Calculations on Ti5ZnSb2 (I4/mcm) with DFT-r2SCAN yield a mass per unit volume of 6.48 g/cm3, an energy relative to competing phases of -26 meV atom⁻¹, a cohesive energy (E_coh) of 4.25 eV/atom and an electronic density of states at the Fermi level N(E_F) of 0.69 per eV per atom.
With DFT-r2SCAN, we obtain for Ca4Cu7P5 (R3m) a mass per unit volume of 4.70 g/cm3, an energy relative to competing phases of 24 meV atom⁻¹, a cohesive energy (E_coh) of 4.04 eV/atom and an electronic density of states at the Fermi level N(E_F) of 0.20 per eV per atom.
With rev-vdW-DF2, we obtain for monoclinic Si2O3S (C2, monoclinic) a mass per unit volume of 2.31 g/cm3 and an energy relative to competing phases of 72 meV atom⁻¹.
Calculations on orthorhombic Hf3ZrNi2 (Fmm2, orthorhombic) with DFT-PBE yield a mass per unit volume of 11.35 g/cm3, an energy relative to competing phases of 5 meV atom⁻¹, a cohesive energy (E_coh) of 6.16 eV/atom and an electronic density of states at the Fermi level N(E_F) of 0.95 per eV per atom.
With DFT-PBE, we obtain for tetragonal KNaO (P4/nmm, tetragonal) a mass per unit volume of 2.52 g/cm3, an energy relative to competing phases of 15 meV atom⁻¹ and a cohesive energy (E_coh) of 2.78 eV/atom.
With DFT-r2SCAN, we obtain for tetragonal RbPt2Ge2 (I4/mmm, tetragonal) a mass per unit volume of 8.61 g/cm3, an energy relative to competing phases of 18 meV atom⁻¹, a cohesive energy (E_coh) of 4.44 eV/atom and an electronic density of states at the Fermi level N(E_F) of 0.56 per eV per atom.
Calculations on Cr2(HF2)F5 (Aem2) with r2SCAN+U yield a mass per unit volume of 3.36 g/cm3 and an energy relative to competing phases of 21 meV atom⁻¹.
Calculations on V6O13 (C2/m) with DFT-r2SCAN yield a mass per unit volume of 3.95 g/cm3, an energy relative to competing phases of -18 meV atom⁻¹, a cohesive energy (E_coh) of 6.01 eV/atom and an electronic density of states at the Fermi level N(E_F) of 0.23 per eV per atom. In the lab, V6O13 (C2/m) shows a density of 3.9 g/cm³ (monoclinic).
With DFT-PBE, we obtain for tetragonal ErSbTe (P4/nmm, tetragonal) a mass per unit volume of 8.28 g/cm3, an energy relative to competing phases of -35 meV atom⁻¹ and an electronic density of states at the Fermi level N(E_F) of 0.25 per eV per atom.
With DFT-r2SCAN, we obtain for tetragonal LiMnGaAs2 (P-4m2, tetragonal) a mass per unit volume of 4.63 g/cm3 and a cohesive energy (E_coh) of 3.20 eV/atom.
With DFT-r2SCAN, we obtain for cubic RbAlO2 (Fd-3m, cubic) a mass per unit volume of 3.71 g/cm3, an energy relative to competing phases of 17 meV atom⁻¹ and a cohesive energy (E_coh) of 5.27 eV/atom.
Calculations on spinel MnTi2O4 with DFT-PBE yield a mass per unit volume of 4.52 g/cm3, an energy relative to competing phases of 162 meV atom⁻¹ and a cohesive energy (E_coh) of 6.31 eV/atom. Measurements on it find a density of 4.37 g/cm³ (spinel, pycnometry).
With DFT-r2SCAN, we obtain for orthorhombic CoTe2 (Pnnm) a mass per unit volume of 7.77 g/cm3, a cohesive energy (E_coh) of 3.26 eV/atom and an electronic density of states at the Fermi level N(E_F) of 0.25 per eV per atom. Measurements on it find a density of 8 g/cm³ (marcasite, from X-ray cell) and a cohesive energy of 3.1 eV per atom (marcasite, atomization enthalpy at 298 K, emf cell).
Calculations on hexagonal CaFe3Co2 (P6/mmm, hexagonal) with DFT-r2SCAN yield a mass per unit volume of 6.10 g/cm3, a cohesive energy (E_coh) of 4.17 eV/atom and an electronic density of states at the Fermi level N(E_F) of 0.497 per eV per atom.
With r2SCAN+rVV10, we obtain for orthorhombic CsKBiAs (P212121, orthorhombic) a mass per unit volume of 4.79 g/cm3, an energy relative to competing phases of 34 meV atom⁻¹ and a cohesive energy (E_coh) of 2.36 eV/atom.
With DFT-r2SCAN, we obtain for rhombohedral VCr4Al2C3 (R-3m, rhombohedral) a mass per unit volume of 5.32 g/cm3, a cohesive energy (E_coh) of 5.05 eV/atom and an electronic density of states at the Fermi level N(E_F) of 0.64 per eV per atom.
With r2SCAN+U, we obtain for monoclinic MnV3O5 (P21/m, monoclinic) a mass per unit volume of 5.27 g/cm3 and an energy relative to competing phases of 38 meV atom⁻¹.
Calculations on tetragonal spinel Cu2GeO4 with r2SCAN+rVV10 yield a mass per unit volume of 5.92 g/cm3, an energy relative to competing phases of 43 meV atom⁻¹ and a cohesive energy (E_coh) of 4.61 eV/atom.
Calculations on tetragonal TbIrSi3 (I4mm, tetragonal) with DFT-PBE yield a mass per unit volume of 8.35 g/cm3, an energy relative to competing phases of -15 meV atom⁻¹ and an electronic density of states at the Fermi level N(E_F) of 0.28 per eV per atom.
Calculations on Rb3Sn2HO3 (P-3m1) with vdW-DF3-opt2 yield a mass per unit volume of 3.91 g/cm3 and an energy relative to competing phases of 121 meV atom⁻¹.
With DFT-r2SCAN, we obtain for orthorhombic Cs2O (Pnma, orthorhombic) a mass per unit volume of 4.57 g/cm3, an energy relative to competing phases of 34 meV atom⁻¹ and a cohesive energy (E_coh) of 2.48 eV/atom. Measurements on Cs2O (hexagonal, R-3m) find a density of 4.65 g/cm³ (298 K) and a cohesive energy of 2.4995 eV per atom (0 K).
Calculations on hexagonal Rb2ThF6 (P-62m, hexagonal) with r2SCAN+rVV10 yield a mass per unit volume of 5.63 g/cm3 and a cohesive energy (E_coh) of 5.41 eV/atom.
Calculations on Cu2GeTe3 (Cc) with DFT-r2SCAN yield a mass per unit volume of 6.01 g/cm3, an energy relative to competing phases of 12 meV atom⁻¹, a cohesive energy (E_coh) of 3.20 eV/atom and an electronic density of states at the Fermi level N(E_F) of 0.07 per eV per atom. Measurements on Cu2GeTe3 (phase not stated) find a density of 5.92 g/cm³.
With DFT-PBE, we obtain for tetragonal KMgSn (P4/nmm, tetragonal) a mass per unit volume of 2.97 g/cm3, an energy relative to competing phases of 24 meV atom⁻¹, a cohesive energy (E_coh) of 2.05 eV/atom and an electronic density of states at the Fermi level N(E_F) of 0.70 per eV per atom.